crystal & space group & measured & method & remark & result \\
\hline
tetragonal BaSrTi$_{2}$N$_{4}$ & I$\bar{4}$, No. 82 & - & r2SCAN-L & - & theoretical band gap 2.26 eV \\
tetragonal MgAg$_{2}$SiS$_{4}$ & I$\bar{4}$, No. 82 & - & PET-MAD-S 1.6 (machine-learned potential) & - & incompressibility 58 GPa \\
rhombohedral NaLaBi$_{2}$O$_{6}$ & R3, No. 146 & - & SevenNet-0 (machine-learned potential) & without LO-TO splitting & highest-frequency Γ mode without LO–TO splitting 419 cm⁻¹ \\
Ga4GeSb2Se & I-42m & - & LDA & - & theoretical band gap 0.00 eV \\
Mo₂CuB₂ & Immm & - & LDA & - & DOS near E$_{F}$ (about ±0.2 eV) 0.385 states/eV per atom \\
tetragonal HfZr$_{2}$SiO$_{8}$ & I$\bar{4}$2m, No. 121 & - & r2SCAN+D3(BJ) & doubtful: it includes the strain energy of another functional's geometry & formation energy referenced to the I$\bar{4}$2m phases of Zr$_{3}$SiO$_{8}$ and Hf$_{3}$SiO$_{8}$ -0.296 meV/atom \\
trigonal Ga$_{5}$Sc$_{3}$N$_{8}$ & P3m1, No. 156 & - & DD-RSH-CAM & - & theoretical band gap 3.74 eV \\
orthorhombic Ta$_{3}$Nb & Cmcm, No. 63 & - & PBEsol & - & V/N 17.7 A^3/atom \\
monoclinic SnPb$_{5}$S$_{2}$Te$_{4}$ & Cm, No. 8 & - & PET-OMAD-S (machine-learned potential) & - & frequency of the lowest Γ-point optical mode (negative values denote imaginary frequencies) -25.56 cm⁻¹ \\
trigonal ZrTiSe$_{2}$Te$_{2}$ & P3m1, No. 156 & - & r2SCAN+D3(BJ) & - & DOS near E$_{F}$ (about ±0.2 eV) 0.296 states/eV per atom \\
hexagonal CaO (calcium oxide) & P6$_{3}$mc, No. 186 & CaO (rock-salt, Fm-3m): band gap = 7.09 eV & CAM-B3LYP & - & theoretical band gap 7.89 eV \\
monoclinic Ba$_{9}$Te$_{2}$Se & C2/m, No. 12 & - & PET-OMAD-S (machine-learned potential) & - & incompressibility 12 GPa \\